PBEsol run on CaMgAuIn [C2/m], (110) surface, 12.4 Å film finished: N(E) within ~0.2 eV of EF = 0.559 states/eV per atom
r2SCAN run on monoclinic Pb3S2Te [C2/c], (010)-oriented surface, slab thickness = 19.5 Å finished: mean nearest-neighbour distance = 2.918 Å, slab thickness between the outermost nuclei = 18.23 Å, shortest interatomic contact = 2.752 Å
HSE06 run on monoclinic LaCrOSe2 [C2/m], (010)-oriented surface, slab thickness = 3.9 Å (remark: doubtful) finished: E_vac − E_CBM = 4.94 eV
LDA run on MgRh2Zn2 [P4/mbm], (100) surface, 13.8 Å film (remark: doubtful: it includes the strain energy of another functional's geometry) finished: E_surf = 1.86 J/m²